Computed values

Within r2SCAN on HSE06 geometries, the C_O–Ta_Zr pair in monoclinic ZrO₂ (charge 0, spin 1/2, on the O site with 4 Zr at a mean 2.21 Å, about C1 symmetry, nucleus: O with 3 Zr at 2.15 to 2.28 Å and 1 Ta at 2.21 Å, 2.54 Å from the atom with the most spin) (remark: this charge is never the stable one) is found to have a quadrupolar coupling constant χ of oxygen-17 of -1.56 MHz and a Voronoi atomic spin population ρ of 0.058 electrons.
An O atom (bonded to 2 In and 1 Ga; 3.34 Å from the defect) at interstitial H (charge +1; as a hydroxyl; nearest metals Ga at 2.3 Å, In at 2.4 Å, Ga at 2.6 Å, In at 3.0 Å and In at 3.4 Å) in amorphous oxide of In and Ga in the atomic ratio 2:1 was studied in DFT (r2SCAN) (remark: such values missed their lab check; a learned potential made the glass), where its C_Q (e²qQ/h) of ¹⁷O equals 4.61 MHz and its electric-field-gradient (EFG) asymmetry η equals 0.48.
Within DFT-PBEsol, N at the bcc W Σ3(110) twist grain boundary (one solute atom per 0.85 nm²) (remark: only its sign in r2SCAN was checked against measurements) is found to have a change in ideal work of separation per segregant atom, Rice-Wang thermodynamic model, segregant at its most favourable site on either fracture surface (negative if embrittling) of -1.57 eV.
Within r2SCAN+rVV10, the reaction HI(g) → I(surface) + 1/2 H2(g) on bare Rh(111) following iodine adsorption, 12.1 × 10¹⁴ cm⁻² I added (0.75 nm² cell) (remark: this method missed its lab check; a rebuilt layer, which a real surface needn't reach; r2SCAN+rVV10's magnetism here may be an artefact) is found to have a mean ΔE_rxn from zero up to this coverage of -1.20 eV.
Within r2SCAN on HSE06 geometries, C on O's site next to La on Hf's site in monoclinic HfO2 (P21/c) (charge -2, spin 1/2, on the O site with 4 Hf at a mean 2.20 Å, about C1 symmetry, nucleus: O with 3 Hf at 2.03 to 2.10 Å, 2.84 Å from the atom with the most spin) is found to have a quadrupolar coupling constant χ of oxygen-17 of -0.60 MHz and a Voronoi atomic spin population ρ of 0.015 electrons.
Within DFT (r2SCAN), an O atom (bonded to 3 Ga at 1.89 Å) in amorphous oxide of Ga and Zn in the atomic ratio 1:1 (defect-free, quenched sample 5) (remark: such values missed their lab check; a learned potential made the glass) is found to have a C_Q (e²qQ/h) of ¹⁷O of 4.73 MHz and an electric-field-gradient (EFG) asymmetry η of 0.26.
Within r2SCAN+rVV10, the etch step *RuCl3 + *Cl → RuCl4(g) (the Ru is an adatom, and takes Cl from the terrace) on RuAl(110) with 4.0 Cl per nm² on its terrace (1.00 nm² cell) (remark: not checked against measurements; r2SCAN+rVV10's magnetism here may be an artefact) is found to have an energy barrier of 0.02 eV and a barrier for the reverse step, starting from the adsorbed products of 0.52 eV.
Within r2SCAN on HSE06 geometries, the W_Hf–Hᵢ pair in ordered Hf₀.₅Zr₀.₅O₂ (Pc) (polar orthorhombic phase, Hf and Zr in alternate (001) planes, charge -1, spin 1, about C1 symmetry, nucleus: O with 1 W at 2.14 Å, 2 Zr at 2.14 to 2.23 Å and 1 Hf at 2.28 Å, 2.14 Å from the atom with the most spin) is found to have a quadrupolar coupling constant χ of oxygen-17 of -1.61 MHz and a Voronoi atomic spin population ρ of 0.087 electrons.
Within optB88-vdW on rev-vdW-DF2 geometries, an ordered monolayer of the carboxylic acid C12H22O2 (R-COOH → RCOO* + H*, R = undec-10-enyl, H* on a surface anion) on clean (101̄0) facet of AlN (remark: this kind of calculation missed its lab check) is found to have a most stable coverage by energy per molecule (among 2.59, 3.24 and 4.32) of 3.24 molecules/nm².
An Al atom (bonded to 7 Ti at 2.72 to 2.90 Å, 1 Al at 2.74 Å and 1 Hf at 3.35 Å; bonded to the added Al; in the electrode's outer plane) at Al on Ti's site (in the electrode's outer plane) in a stack of metal-insulator-metal stack (monoclinic HfO₂(001), Ti₃AlC(001) electrodes) was studied in PBEsol ΔSCF on r2SCAN geometries (remark: atoms' shifts narrowly missed their lab check; one small model of the interface; the stack's own moments are left out; the frozen core made Al's shifts 12% off in test molecules), where its Al 2p CLS vs. the same atom with the defect absent equals 0.19 eV, its Al 2p core-level shift in the initial-state approximation, with respect to the same atom in the absence of the defect equals 0.17 eV and its final-state contribution to the Al 2p core-level shift relative to the same atom without the defect equals 0.02 eV.
Within LAK on r2SCAN geometries, an O atom (bonded to 3 Ga; 2.58 Å from the defect) at an O vacancy (charge +2; the missing O was bonded to 3 Ga; nearest metals Ga at 2.2 Å, Ga at 2.5 Å, Ga at 2.5 Å, Ga at 3.0 Å and Ga at 3.6 Å) in amorphous Ga2O3 (remark: such values missed their lab check; a learned potential made the glass) is found to have a C_Q (e²qQ/h) of ¹⁷O of 5.49 MHz.
Within rev-vdW-DF2, the reaction Ir(cod)(Cp)* → Ir(cyclo[CCHCHCHCH])(cod)* + H* on Ir(211) precovered with 7.7 NH per nm² (1.82 nm² cell, cod: 1,5-cyclooctadiene) (remark: this method missed its lab check on clean surfaces' barriers; an adsorbate's ring lies on the surface, and has nearly left its metal) is found to have an activation energy from the adsorbed reactant of 0.86 eV.